Calculated properties

Compound	Symmetry	Case	Theory	Result
tetragonal O6PbSrTi2	P4/mmm	(001) plane strained biaxially by +1%	PBE	strain energy 2.230 meV per atom; half-trace of the in-plane stress tensor (compression negative) 3.123 GPa
trigonal Al6C10Hf3V3	P-3m1	-	SevenNet-l3i5 (machine-learned potential)	mean atomic volume 11.0 Å3/atom
monoclinic GeNiPtSi	P21	(100) plane strained biaxially by +3%	PBEsol	distance from germanium to the furthest atom in its first coordination sphere 3.023 Å; relative change in the (100) interplanar spacing -3.568 %
orthorhombic AgCdO4P	Cmcm	(001) plane strained biaxially by -1.5%	PBEsol	distance from phosphorus to the furthest atom in its first coordination sphere 1.574 Å; relative change in the (001) interplanar spacing 1.677 %
orthorhombic O4SiTi	Cmmm	-	HSE06	calculated VBM–CBM gap 2.60 eV
monoclinic AlB5P6	Cm	-	PET-OMAD-S (machine-learned potential)	E_form -0.31 eV per atom
orthorhombic Bi2O6Zn	Pmn21	-2.4% uniaxial deformation along [010]	PBE	mean atomic volume 13.9 Å3/atom
tetragonal HgPSbZn2	P4mm	-	LDA	wavenumber of the lowest-lying optical phonon at the Brillouin zone centre (negative if imaginary) 22.14 cm⁻¹